Simulation summary

Q: What does r²SCAN give for Cu2Ta2TeSe3 (P3m1)?
A: The total magnetic moment per atom is 0.00 Bohr magnetons per atom.

Q: What does r2SCAN+D4 give for Y2NCl2 (P-3m1)?
A: The total magnetic moment per atom is 0.00 Bohr magnetons per atom.

Q: What does r2SCAN+U give for MgNiMnF6 (Pna2_1) (remark: the magnetic order is undecided)?
A: The total magnetic moment per atom is 0.33 Bohr magnetons per atom.

Task: estimate the r2SCAN+rVV10 result for BNH2 (Pmc2_1).
Answer: total magnetic moment per atom 0.00 Bohr magnetons per atom

Task: estimate the r²SCAN result for MnP-type palladium monosilicide (Pnma).
Answer: total magnetic moment per atom 0.00 Bohr magnetons per atom

Q: What does HSE give for Pb2ZrTiO6 (R3m)?
A: The total magnetic moment per atom is 0.00 Bohr magnetons per atom.

Task: estimate the r2SCAN+U result for V2P2O7 (P2_1/c).
Answer: total magnetic moment per atom 0.00 Bohr magnetons per atom

Q: What does r²SCAN give for Fe2CoPt (Fm-3m)?
A: The total magnetic moment per atom is 2.22 Bohr magnetons per atom.

Task: estimate the r²SCAN result for LaTaO4 (P2/c).
Answer: total magnetic moment per atom 0.00 Bohr magnetons per atom

Task: estimate the r²SCAN result for DyCu2BS4 (P3121) (remark: 4f moments left out).
Answer: total magnetic moment per atom 0.00 Bohr magnetons per atom

Q: What does r²SCAN give for LiCdSb (F-43m)?
A: The total magnetic moment per atom is 0.00 Bohr magnetons per atom.

Task: estimate the r2SCAN+rVV10 result for MgIn2SnAs4 (I-42m).
Answer: total magnetic moment per atom 0.00 Bohr magnetons per atom

Q: What does GGA-PBEsol give for BaNi4 (P-3) (remark: the magnetic order is undecided)?
A: The total magnetic moment per atom is 0.40 Bohr magnetons per atom.

Q: What does r²SCAN give for Sn4Sb (I4_1/a)?
A: The total magnetic moment per atom is 0.00 Bohr magnetons per atom.

Task: estimate the GGA-PBEsol result for Mg3Zr4N7 (Cmmm).
Answer: total magnetic moment per atom 0.00 Bohr magnetons per atom

Task: estimate the r²SCAN result for Sc2MgIr2Sb2 (P-4m2).
Answer: total magnetic moment per atom 0.00 Bohr magnetons per atom

Q: What does r²SCAN give for AgMnSe2 (R3m)?
A: The total magnetic moment per atom is 1.00 Bohr magnetons per atom.

Q: What does r2SCAN+rVV10 give for Bi2Se3 (bismuth selenide) (Fddd)?
A: The total magnetic moment per atom is 0.00 Bohr magnetons per atom.

Q: What does HSE give for Na16In4GeTe12 (I23)?
A: The total magnetic moment per atom is 0.00 Bohr magnetons per atom.

Task: estimate the r2SCAN+rVV10 result for InSn3Sb (Imm2).
Answer: total magnetic moment per atom 0.00 Bohr magnetons per atom

Task: estimate the r²SCAN result for LaTe3 (lanthanum tritelluride) (Cmcm).
Answer: total magnetic moment per atom 0.00 Bohr magnetons per atom

Q: What does GGA-PBEsol give for ZrTi3N3 (Cm)?
A: The total magnetic moment per atom is 0.00 Bohr magnetons per atom.

Q: What does r²SCAN give for SrMg(TeO3)2 (Pnma)?
A: The total magnetic moment per atom is 0.00 Bohr magnetons per atom.

Q: What does r²SCAN give for Ga3AlN4 (Cm)?
A: The total magnetic moment per atom is 0.00 Bohr magnetons per atom.